Computed values

Fe3B2 (P4/mbm), point defect Co_Fe (4-fold site), 1 in 24 / PET-OMat-S (machine-learned potential) / ΔE_sub: 0.02 eV
Li4Ca3Si2N6 (C2/m), point defect P_N (4-fold site), 1 in 12 / SCAN (remark: doubtful: it includes the strain energy of another functional's geometry) / ΔE_sub: 1.84 eV
Ag2Ga2Se3Te (C2), point defect Sn_Ga, 1 in 8 / PET-MAD-S 1.6 (machine-learned potential) / ΔE_sub: 1.20 eV
Sn2Si6C7Ge (Cm), B substituting for C (site 2 of 7), 1 in 14 / PET-MAD-S 1.6 (machine-learned potential) / ΔE_sub: 0.72 eV